First-principles data

formula; symmetry; case; method; isomeric shift of ruthenium referred to Ru metal [mm/s]; electric quadrupole interaction parameter eQV_zz for ruthenium [mm/s]; electric field gradient Vzz at Ru [×10²¹ V/m²]; Ru-site field-gradient asymmetry parameter
CoRuS2; P-4m2; 99Ru Mössbauer spectrum; r2SCAN+rVV10; -0.33; 0.06; 0.78; 0.00
LaRuAl4Ge2; P4/mmm; 99Ru Mössbauer spectrum; r2SCAN; -0.10; -0.09; -1.13; 0.00